DFT results

When SnGePb5Si (P222, orthorhombic) is calculated with DFT-PBEsol (remark: doubtful: the cell and its end members may not have kept one structure), the enthalpy of mixing ΔH_mix from the P-42m end members SnGeSi6 and SnGePb6 is 84.39 meV/atom.
We ran WC on SnGePbSi5 (Cm) (remark: doubtful: it includes the strain energy of another functional's geometry) and found that its enthalpy of mixing ΔH_mix from the P-42m end members SnGeSi6 and SnGePb6 is 101.6 meV/atom.